Calculated properties

With transition-state theory on r2SCAN+rVV10 (no better than guessing on published processes), we obtain for the initial uptake of tetrakis(dimethylamido)hafnium with no inhibitor on TiN(111) with a full O layer on the sites of the next N layer and one third of the O terminated by H, versus amorphous HfO2 (6.7 OH/nm²) (p_precursor = 10 Pa) (remark: this method missed its lab check on sticking probabilities; first steps on ideal surfaces, not a film's selectivity; one patch of a glass that a learned potential made; this approach missed its lab check on selectivity; uptake on oxidised TiN may be too high) a decades of uptake selectivity, oxidised TiN over HfO2, at 150 °C of 0.0, a decades of uptake selectivity, oxidised TiN over HfO2, at 250 °C of 0.0 and a decades of uptake selectivity, oxidised TiN over HfO2, at 350 °C of 0.0.